DFT results

[HSE06 ΔSCF on r2SCAN+rVV10 geometries] a-HfO2 (6.7 OH/nm²), surface Hf atom (bonded to 6 O, and to Cl of the adsorbate; 3.1 Å below the adsorbate-free surface's top heavy atom) beside intact adsorbed InCl3, 0.84 nm⁻² coverage (remark: its lab check passed, but had no case like this; one small patch, and a learned potential made the glass; less sure for a transition metal in a compound): Hf 4f7/2 relative binding energy (substrate line set to zero) = 0.68 eV